First-principles data

Compound, Symmetry, Theory, Maximum eigenvalue of the hole effective-mass tensor [mₑ], Hole DOS mass [mₑ], Separation ΔE between the top valence band and the next lower band at the hole band edge [eV], Minimum VB1–VB2 splitting over states near the VBM [eV], Conduction-band complexity factor
Sr3WP4, I-43m, GGA-PBE, 0.48, 0.95, 0.00, 0.00, 3.0